First-principles data

Within HSE06, the C(O)–Ba(Hf) complex in baddeleyite-type hafnium(IV) oxide (charge +1, spin 1/2, on the O site with 3 Hf at a mean 2.08 Å, about C1 symmetry, nucleus: Hf with 6 O at 2.07 to 2.22 Å and 1 C at 2.37 Å, 2.37 Å from the atom with the most spin) (remark: this charge is never the stable one) is found to have a net spin within the atom's Voronoi cell of 0.014 electrons and a d contribution to the site's PAW-sphere spin magnetisation of 0.015 electrons.

Se on N's site in beta-Si3N4 [P63/m] (charge +2, spin 1/2, on the N site with 3 Si at a mean 1.73 Å, about C3h symmetry, nucleus: Si with 4 N at 1.72 to 1.78 Å, 3.39 Å from the atom with the most spin, mean of 6 alike) was studied in PBEsol on HSE06 geometries, where its net spin within the atom's Voronoi cell equals 0.002 electrons.

Y on Al's site next to interstitial O in alpha-Al2O3 [R-3c] (charge +1, spin 1/2, about C1 symmetry, nucleus: Y with 10 O at 2.02 to 3.05 Å, part of the defect, 2.45 Å from the atom with the most spin) was studied in HSE06, where its net spin within the atom's Voronoi cell equals -0.005 electrons, its atomic s spin population ρ_s (PAW sphere) equals -0.001 electrons, its PAW-sphere p spin population of the atom equals -0.005 electrons, its d contribution to the site's PAW-sphere spin magnetisation equals -0.008 electrons and its f-orbital spin population in the atom's PAW sphere equals 0.002 electrons.

Within r²SCAN on HSE06 geometries, the point defect Mn(Al) in wurtzite aluminium nitride (charge +2, spin 1, about C3v symmetry, nucleus: Mn with 4 N at 1.80 to 1.81 Å, part of the defect and with the most spin) is found to have a net spin within the atom's Voronoi cell of 1.952 electrons.

The Na(i)–Ge(Si) complex in alpha-quartz silicon(IV) oxide (charge 0, spin 1/2, about C1 symmetry, nucleus: Si with 4 O at 1.60 to 1.63 Å, 3.06 Å from the atom with the most spin) was studied in PBEsol on HSE06 geometries (remark: this charge is never the stable one), where its net spin within the atom's Voronoi cell equals 0.004 electrons.

Within DD-PBE0 on HSE06 geometries, the S(Si)–Pt(Si) complex in c-elemental silicon (charge 0, spin 1, about C3v symmetry, nucleus: Si with 4 Si at 2.35 to 2.36 Å, 5.81 Å from the atom with the most spin, mean of 3 alike) (remark: the ground state is unsure; sensitive to the k-mesh) is found to have a net spin within the atom's Voronoi cell of 0.009 electrons.

Within r²SCAN on HSE06 geometries, the Si(Hf)–F(O) complex in tetragonal hafnium(IV) silicate [I41/amd, no. 141] (charge 0, spin 1/2, about C1 symmetry, nucleus: Si with 3 O at 1.70 to 1.75 Å, part of the defect and with the most spin) is found to have a net spin within the atom's Voronoi cell of 0.630 electrons.

Ag on Zn's site next to F on O's site in wurtzite ZnO [P63mc] (charge +1, spin 1/2, about Cs symmetry, nucleus: F with 3 Zn at 2.08 to 2.11 Å, part of the defect, 2.58 Å from the atom with the most spin) was studied in HSE06, where its net spin within the atom's Voronoi cell equals -0.002 electrons.

Within r²SCAN on HSE06 geometries, a substitutional vanadium impurity at the silicon site in 3C-carborundum [F-43m, no. 216] (3C polytype, charge 0, spin 1/2, about D2d symmetry, nucleus: Si with 4 C at 1.87 to 1.89 Å, 3.1 Å from the atom with the most spin, mean of 8 alike) is found to have a net spin within the atom's Voronoi cell of 0.009 electrons.

The point defect Pt(C) in cubic carbon [Fd-3m, no. 227] (charge -1, spin 3/2, about Td symmetry, nucleus: C with 4 C at 1.54 to 1.56 Å, 2.96 Å from the atom with the most spin, mean of 12 alike) was studied in r²SCAN on HSE06 geometries, where its net spin within the atom's Voronoi cell equals 0.020 electrons.

Al on Zr's site next to N on O's site in HfZrO4 [Pc] (polar orthorhombic phase, Hf and Zr in alternate (001) planes, charge -1, spin 1/2, on the O site with 1 Hf and 2 Zr at a mean 2.11 Å, about C1 symmetry, nucleus: Hf with 6 O at 2.02 to 2.32 Å and 1 N at 2.22 Å, 2.22 Å from the atom with the most spin) was studied in PBEsol on HSE06 geometries, where its net spin within the atom's Voronoi cell equals -0.002 electrons.

Within DD-PBE0 on HSE06 geometries, the Va(O)–Ge(La) complex in A-lanthanum sesquioxide (charge 0, spin 1/2, on the O site with 4 La at a mean 2.39 Å, about Cs symmetry, nucleus: La with 6 O at 2.36 to 2.56 Å, 3.97 Å from the atom with the most spin, mean of 2 alike) (remark: this charge is never the stable one) is found to have a net spin within the atom's Voronoi cell of 0.033 electrons.

Within PBEsol on HSE06 geometries, the Va(In)–W(In) complex in c-diindium trioxide (charge +1, spin 1/2, on the In site with 6 O at a mean 2.18 Å and the In site with 6 O at a mean 2.19 Å, about C1 symmetry, nucleus: W with 6 O at 1.78 to 2.15 Å, part of the defect, 5.44 Å from the atom with the most spin) (remark: this charge is never the stable one) is found to have a net spin within the atom's Voronoi cell of 0.000 electrons.

Within r²SCAN on HSE06 geometries, the Ti(Mg)–Na(Mg) complex in cubic magnesium monoxide [Fm-3m, no. 225] (charge -1, spin 1, about C2v symmetry, nucleus: O with 5 Mg at 2.07 to 2.13 Å and 1 Ti at 2.17 Å, 2.17 Å from the atom with the most spin, mean of 2 alike) is found to have a net spin within the atom's Voronoi cell of 0.032 electrons.

Within r²SCAN on HSE06 geometries, the Nb(Zr)–Ga(Zr) complex in monoclinic zirconium(IV) oxide (charge +1, spin 1/2, about C1 symmetry, nucleus: O with 3 Zr at 2.04 to 2.20 Å, 2.73 Å from the atom with the most spin) (remark: a lower, rearranged state exists) is found to have a net spin within the atom's Voronoi cell of 0.067 electrons.

Within HSE06, the H(i)–Li(Ga) complex in monoclinic gallium sesquioxide (charge 0, spin 1/2, on the Ga site with 4 O at a mean 1.84 Å, about C1 symmetry, nucleus: Ga with 4 O at 1.82 to 1.89 Å, 1.89 Å from the atom with the most spin) is found to have a net spin within the atom's Voronoi cell of -0.006 electrons, an atomic s spin population ρ_s (PAW sphere) of -0.005 electrons, a PAW-sphere p spin population of the atom of -0.010 electrons and a d contribution to the site's PAW-sphere spin magnetisation of 0.005 electrons.

Within HSE06, the O(As)–B(Ga) complex in zincblende gallium monoarsenide (charge 0, spin 1/2, about C3v symmetry, nucleus: Ga with 4 As at 2.45 to 2.47 Å, 3.61 Å from the atom with the most spin, mean of 3 alike) (remark: this charge is never the stable one) is found to have a net spin within the atom's Voronoi cell of 0.040 electrons, an atomic s spin population ρ_s (PAW sphere) of 0.019 electrons, a PAW-sphere p spin population of the atom of 0.017 electrons and a d contribution to the site's PAW-sphere spin magnetisation of 0.003 electrons.

The point defect W(Ge) in α-germanium (at the measured lattice, charge -1, spin 1/2, about D2d symmetry, nucleus: Ge with 1 W at 2.45 Å and 3 Ge at 2.45 to 2.46 Å, 2.45 Å from the atom with the most spin, mean of 4 alike) was studied in DD-PBE0 on HSE06 geometries, where its net spin within the atom's Voronoi cell equals 0.013 electrons.

Within DD-PBE0 on HSE06 geometries, the Ca(Y)–Al(Y) complex in bixbyite yttrium sesquioxide (charge 0, spin 1/2, on the Y site with 6 O at a mean 2.28 Å and the Y site with 6 O at a mean 2.28 Å, about C1 symmetry, nucleus: Y with 6 O at 2.24 to 2.35 Å, 5.0 Å from the atom with the most spin) (remark: a lower, rearranged state exists) is found to have a net spin within the atom's Voronoi cell of 0.001 electrons.

The Va(P)–N(P) complex in zincblende gallium monophosphide (charge 0, spin 1/2, about C1 symmetry, nucleus: Ga with 4 P at 2.36 to 2.37 Å, 3.93 Å from the atom with the most spin) was studied in HSE06 (remark: this charge is never the stable one), where its net spin within the atom's Voronoi cell equals 0.019 electrons, its atomic s spin population ρ_s (PAW sphere) equals 0.005 electrons, its PAW-sphere p spin population of the atom equals 0.008 electrons and its d contribution to the site's PAW-sphere spin magnetisation equals 0.003 electrons.

Within PBEsol on HSE06 geometries, the Fe(Ga)–As(N) complex in wurtzite gallium mononitride (charge +2, spin 5/2, about Cs symmetry, nucleus: Fe with 3 N at 1.91 Å and 1 As at 2.32 Å, part of the defect and with the most spin) (remark: a state with opposed spins is lower; not HSE06's ground state; not a gapped ground state in this method) is found to have a net spin within the atom's Voronoi cell of 3.147 electrons.

Se on P's site next to a vacancy of P in zinc-blende InP [F-43m] (charge +1, spin 1/2, about C1 symmetry, nucleus: In with 2 P at 2.62 to 2.70 Å, 1 Se at 3.10 Å and 2 In at 3.14 to 3.29 Å, 3.14 Å from the atom with the most spin) was studied in PBEsol on HSE06 geometries (remark: this charge is never the stable one), where its net spin within the atom's Voronoi cell equals 0.127 electrons.